fluorinated monoclinic HfO2(-111) surface (18.3 F/nm²), surface Hf atom (bonded to 4 F and 4 O; 2.2 Å below the adsorbate-free surface's top heavy atom) beside intact adsorbed SiH2(NHtBu)2, adsorbate coverage of 0.76 per nm²
functional: r²SCAN on r²SCAN+rVV10 geometries
remark: the surface is metastable, as it has a lower form; a bond of the surface opens
ground-state q_Bader(Hf): 2.73 e